Simulation summary

Formula, Space group, Case, Method, Remark, Isotropic hyperfine parameter a(⁶⁹Ga) [MHz], ⁶⁹Ga anisotropic hyperfine parameter b (A∥ = a + 2b) [MHz]
wurtzite gallium nitride, "P63mc, #186", "defect pair of Li substituting for Ga and Sc substituting for Ga, charge 0, spin 1, about Cs symmetry, nucleus: Ga with 4 N at 1.93 to 1.94 Å, 1.94 Å from the atom with the most spin, mean of 2 alike", PBEsol on HSE06 geometries, the isotropic part lacks core polarization, -37.4, 1.01